Computed values

Crystal	Method	Result
P42/mnm TaO2(100) on R-3c Al2O3(0001)	r2SCAN+rVV10	shortest nearest-neighbour distance across the interface 1.83 Å; interface dipole potential step ΔV 0.100 eV
Pd2Si(10-10) on a 4H SiC(10-10) substrate	r2SCAN+rVV10	shortest nearest-neighbour distance across the interface 1.91 Å; interface dipole potential step ΔV -0.328 eV
MgTa2O6(101) on a trigonal SiO2(10-10) substrate	r2SCAN+rVV10	shortest nearest-neighbour distance across the interface 1.60 Å
Nb4O5(100) on a RuSi(110) substrate	r2SCAN+rVV10	shortest nearest-neighbour distance across the interface 1.67 Å; interface dipole potential step ΔV -0.976 eV
CoSn(0001) on an YOF(0001) substrate, coincidence cell 2	r2SCAN+rVV10	shortest nearest-neighbour distance across the interface 2.65 Å; interface dipole potential step ΔV 0.450 eV
MgAg(100) on a t-ZrO2(001) substrate	r2SCAN+rVV10	shortest nearest-neighbour distance across the interface 2.01 Å; interface dipole potential step ΔV -0.351 eV
PtTe(0001) on a SrCl2(110) substrate	r2SCAN+rVV10	shortest nearest-neighbour distance across the interface 3.45 Å; interface dipole potential step ΔV 0.152 eV
Hf(0001) on a SnO(001) substrate	r2SCAN+rVV10	shortest nearest-neighbour distance across the interface 2.93 Å; interface dipole potential step ΔV 0.797 eV
Nb2AlC(0001) on a LiF(100) substrate, coincidence cell 2	r2SCAN+rVV10	shortest nearest-neighbour distance across the interface 2.50 Å; interface dipole potential step ΔV 2.85 eV
Pt(111) on an AlAsO4(01-12) substrate, coincidence cell 2	r2SCAN+rVV10	shortest nearest-neighbour distance across the interface 2.05 Å; interface dipole potential step ΔV -1.59 eV
P63/mmc Mg(10-10) on P-3m1 BaMg2As2(10-11)	r2SCAN+rVV10	shortest nearest-neighbour distance across the interface 2.74 Å; interface dipole potential step ΔV 0.968 eV
hexagonal NbN(10-11) on a CoF2(100) substrate, coincidence cell 3	r2SCAN+rVV10	shortest nearest-neighbour distance across the interface 2.05 Å; interface dipole potential step ΔV -0.938 eV
Im-3m W(110) on P21212 As2SO6(001)	r2SCAN+rVV10	shortest nearest-neighbour distance across the interface 1.89 Å; interface dipole potential step ΔV -1.13 eV
body-centered cubic W(100) on a Mg3P2(110) substrate	r2SCAN+rVV10	shortest nearest-neighbour distance across the interface 2.43 Å; interface dipole potential step ΔV 0.256 eV
LuRh2(100) on a MgCN2(01-12) substrate	r2SCAN+rVV10	shortest nearest-neighbour distance across the interface 2.25 Å; interface dipole potential step ΔV -0.0961 eV
Pm-3m LuMg(100) on Fm-3m BaO(100)	r2SCAN+rVV10	shortest nearest-neighbour distance across the interface 2.03 Å; interface dipole potential step ΔV 2.44 eV